First-principles data

We ran MACE-MPA-0 (machine-learned potential) on Al5 Co1 Ru1 Ta1 in #25 (remark: doubtful: it relaxed to a cell whose proportions differ from the given one's by over 8%) and found that its lowest zone-centre optic mode frequency (negative when imaginary) is 57.83 1/cm.
We ran PBEsol on Al2 In1 N4 Sc1 in #156 (uniaxial strain ∥ [0001]: -2%) and found that its lowest zone-centre optic mode frequency (negative when imaginary) is 86.67 1/cm, its mean electronic dielectric constant ε_∞ is 5.911 and its orientationally averaged refractive index in the long-wavelength limit is 2.431.
We ran MACE-MPA-0 (machine-learned potential) on Ba1 O12 Sc2 Te4 in #2 and found that its lowest zone-centre optic mode frequency (negative when imaginary) is 18.76 1/cm.
We ran Tersoff (force field) on Be1 O1 in #136 (+1% biaxial (001) strain at constant perpendicular cell length) and found that its lowest zone-centre optic mode frequency (negative when imaginary) is 218.5 1/cm.